Simulation summary

r²SCAN run on rhombohedral BaRhPd2Ga4 in R-3m finished: E_form = -0.64 eV/atom
r²SCAN run on Co5NiPt6 in Immm finished: magnitude of the Co spin magnetic moment with spin-orbit coupling = 2.21 μ_B, magnitude of the Ni spin magnetic moment with spin-orbit coupling = 0.98 μ_B, magnitude of the Pt spin magnetic moment with spin-orbit coupling = 0.39 μ_B, total spin magnetization with SOC = 13.64 μB per formula unit
r2SCAN+rVV10 run on triclinic C12H16Br2CuN4O2 in P-1 finished: dNN(H–C) = 1.08 Å, dNN(N–C) = 1.32 Å, dNN(C–O) = 1.34 Å, dNN(N–Cu) = 2.01 Å, dNN(Cu–Br) = 2.44 Å
r2SCAN shifted to the HSE06 gap run on half-Heusler ZrNiGe finished: long-wavelength refractive index = 4.24, optical dielectric constant = 17.9, refractive index at a wavelength of 589 nm = 5.36, lowest photon energy with direct absorption coefficient α_dir ≥ 1 μm⁻¹ = 1.43 eV, calculated absorption edge offset above Eg = 0.61 eV, lowest photon energy with direct absorption coefficient α_dir ≥ 10 μm⁻¹ = 1.69 eV
r²SCAN run on CsNi(CN)2Cl in I4/mmm finished: electric field gradient Vzz at Cs = 6.13 ×10²¹ V/m², Cs quadrupolar asymmetry parameter ηQ = 0.00, Cs quadrupolar coupling constant CQ (absolute value) = 0.508 MHz, highest Cs NQR frequency = 0.109 MHz, electric field gradient Vzz at C = -5.48 ×10²¹ V/m², C quadrupolar asymmetry parameter ηQ = 0.09
r2SCAN+rVV10 run on monoclinic Sr4AsCl5 in C2/m finished: effective mass of electrons = 1.00 mₑ
r²SCAN run on orthorhombic Pd6Ag5Sb in Immm finished: dNN(Pd–Sb) = 2.65 Å, dNN(Pd–Ag) = 2.72 Å
r2SCAN+rVV10 run on BaMn4Sb12 in Im-3 finished: K0 = 43 GPa
r²SCAN run on Sr7SnP6 in Ibam finished: bandgap (r2SCAN, SOC not included) = 1.38 eV
r2SCAN shifted to the HSE06 gap run on orthorhombic AgCuSbO4 in Imma finished: long-wavelength refractive index = 2.17, optical dielectric constant = 4.70, refractive index at a wavelength of 589 nm = 2.46, double refraction at long wavelengths = 0.139, refractive-index anisotropy at 589 nm = 0.346, lowest photon energy with direct absorption coefficient α_dir ≥ 1 μm⁻¹ = 2.04 eV
r²SCAN run on Ca3WO5Cl2 in Pnma finished: E_hull = 0.0 meV atom⁻¹, atomization energy per atom = 5.77 eV/atom, ρ_calc = 4.11 g/cm³, formation energy with SOC = -2.949 eV/atom
r²SCAN run on orthorhombic SrAg3F6 in Cmmm (remark: elastically unstable) finished: elastic constant C11 = 87.8 GPa, elastic constant C12 = 49.9 GPa, elastic constant C13 = 44.9 GPa, elastic constant C22 = 85.7 GPa, elastic constant C23 = 51.4 GPa, elastic constant C33 = 71.8 GPa
r²SCAN run on orthorhombic Ti6ZnC4 in Cmcm finished: average Bader charge of Ti = 1.55 e, average Bader charge of Zn = -1.48 e, average Bader charge of C = -1.95 e
r²SCAN run on hexagonal RbGa(HPO3)2 in P63mc finished: effective mass of electrons = 0.58 mₑ
r2SCAN+rVV10 run on Rb3CePu2S6 in C2/m finished: Rb 4p orbital occupancy per atom = 6.0, occupied Rb 4p band center relative to the valence band maximum = -11.91 eV, Ce 5d orbital occupancy per atom = 1.7, Ce 4f orbital occupancy per atom = 1.2, occupied Ce 4f band center relative to the valence band maximum = -0.27 eV, Pu 6d orbital occupancy per atom = 2.0
r²SCAN run on Mg4IrSn in P-1 finished: smallest iridium–iridium separation d_min = 2.48 Å, dNN(Mg–Ir) = 2.61 Å, dNN(Mg–Sn) = 2.95 Å